Calculated properties

## ZnHg5S2Te4 [P3m1], on the lattice of CdHg5S2Te4
PET-OMat-S (machine-learned potential) results
elastic constant C44: 13.75 GPa
Poisson's ratio (Hill average): 0.299
longitudinal speed of sound in a polycrystal: 2.748 km/s
transverse speed of sound in a polycrystal: 1.472 km/s
elastic Debye temperature: 152.0 K

## Ti$_2$ZnGa [P4/mmm], +3.6% (001) biaxial strain, out-of-plane dimension fixed
r²SCAN results
theoretical band gap: 0.00 eV